- amorphous InGaZnO_x (In/Ga/Zn molar ratio 4/2/3), O vacancy holding one H (charge 0; as H on metal; the missing O was bonded to 3 In and 1 Zn; nearest metals In at 1.9 Å, In at 2.4 Å, Zn at 2.5 Å, In at 2.6 Å and Zn at 3.6 Å): HSE (remark: not checked against measurements; a learned potential made the glass; it may ionize in a larger cell) energy relative to the average of the two neighboring charge states (positive if this form is never stable) 1.14 eV